DFT results

formula	symmetry	functional	result	experiment
cubic perovskite CdCsF3	-	PBE0	volume 18.2 Å³ per atom	-
BeSiN2	Pmc21	r2SCAN	density 3.26 g/cm³; energy above competing phases -139 meV/atom; cohesive energy 5.91 eV/atom	BeSiN2 (wurtzite, P63mc): density 3.24 g/cm³ (X-ray density)
perite (BiClO2Pb)	-	r2SCAN	net magnetic moment 0.00 μB per atom	-
pseudobrookite CoO5Ti2	-	r2SCAN	net magnetic moment 0.00 μB per atom	-
Ag2AsCl5	P-1	r2SCAN	net magnetic moment 0.00 μB per atom	-
MgMnSe2	Pnnm	r2SCAN	net magnetic moment 0.00 μB per atom	-
BaO6SrTc2	P4/mmm	HSE06	formation energy -2.27 eV per atom	-
Al2Co3Si2	Cmmm	r2SCAN	shear modulus 119 GPa; Young's modulus 296 GPa	-